DFT results

Calculations on a Fe_Al center in ordered AlSb0.75As0.25 (P-43m) (ordered phase of the alloy) with hybrid DFT (HSE06) yield a nearest-neighbor Fe-As distance (charge state 0) of 2.48 Å, a Fe off-site displacement, q = 0 of 0.08 Å, a nearest-neighbor Fe-As distance (charge state -1) of 2.49 Å and a Fe off-site displacement, q = -1 of 0.10 Å.